According to BEEF-vdW on rev-vdW-DF2 geometries, an ordered monolayer of the alcohol C8H18O (R-OH → RO* + H*, R = octyl, H* on a surface anion) on bare (-111)-oriented monoclinic HfO2 surface (remark: not checked against measurements; a small difference, which magnifies errors; at one density or more, protons moved, so the layer isn't quite the equation's product) has a differential reaction energy per molecule from 2.29 to 4.58 molecules/nm² (negative = favorable) of -1.0 eV.